Computed values

r2SCAN meta-GGA run on Ca19In8N7 in Fm-3m, (110) surface, ending in 3 Ca (out of Ca7N2) over Ca4N2 (out of Ca7N2) and 2 In finished: mean in-plane tensile surface stress = 0.0 N/m
r2SCAN meta-GGA run on PtIn2 in Fm-3m, (110) surface, ending in half a plane of PtIn2 over PtIn2 finished: mean in-plane tensile surface stress = 1.0 N/m
r2SCAN+rVV10 run on Ge1 S1 in P4/nmm, (101) surface plane, Ge-terminated, with S beneath finished: mean in-plane tensile surface stress = 0.1 N/m
r2SCAN+rVV10 run on In2GeSe4 in C2/m, (201) surface, ending in Se over Se and In finished: mean in-plane tensile surface stress = -0.1 N/m
r2SCAN meta-GGA run on Cu1 Rb1 S3 U1 in Cmcm, (100) surface plane, Cu1 Rb1 S3 U1-terminated, with Cu1 Rb1 S3 U1 beneath finished: mean in-plane tensile surface stress = 0.1 N/m
r2SCAN meta-GGA run on Mg2VN3 in C2/c, (20-1) surface, ending in Mg2VN3 over Mg2VN3 finished: mean in-plane tensile surface stress = 2.4 N/m
r2SCAN meta-GGA run on W4Mo5 in I4/mmm, (110) surface, ending in WMo2 over W2Mo finished: mean in-plane tensile surface stress = 3.5 N/m
r2SCAN meta-GGA run on B1 Ba1 Bi1 S4 in C2/m, (20-1) surface plane, Ba-terminated, with S beneath finished: mean in-plane tensile surface stress = -0.1 N/m
r2SCAN+U run on Ba4 Fe2 O11 Y2 in Pmc2_1, (110) surface plane, O-terminated, with 2 O beneath finished: mean in-plane tensile surface stress = -0.4 N/m
r2SCAN meta-GGA run on YNi4Al8 in I4/mmm, (110) surface, ending in half a plane of YNi2 over 2 Al finished: mean in-plane tensile surface stress = 1.3 N/m
r2SCAN meta-GGA run on O4 P1 Rb3 in Pnma, (011) surface plane, Rb-terminated, with Rb and O beneath finished: mean in-plane tensile surface stress = 0.5 N/m
r2SCAN meta-GGA run on As1 La1 O1 in P2_1/m, (011) surface plane, As-terminated, with O beneath finished: mean in-plane tensile surface stress = 0.3 N/m